First-principles data

## C$_{12}$H$_{15}$N$_{3}$O (P$\bar{1}$)
r²SCAN+rVV10 results
avg. Bader vol. (C): 9.4 Å³
avg. Bader vol. (H): 6.2 Å³
avg. Bader vol. (O): 16.9 Å³
avg. Bader vol. (N): 13.3 Å³

## CrHf$_{5}$Sb$_{2}$ (I4/mcm)
r²SCAN results
avg. Bader vol. (Hf): 17.6 Å³
avg. Bader vol. (Cr): 19.9 Å³
avg. Bader vol. (Sb): 29.5 Å³

## CrBaS$_{3}$ (Cm)
r²SCAN results
avg. Bader vol. (Ba): 25.9 Å³
avg. Bader vol. (Cr): 9.0 Å³
avg. Bader vol. (S): 25.6 Å³

## RhMnAs$_{2}$ (Pmn2$_{1}$)
r²SCAN results
avg. Bader vol. (Mn): 11.0 Å³
avg. Bader vol. (Rh): 16.4 Å³
avg. Bader vol. (As): 18.8 Å³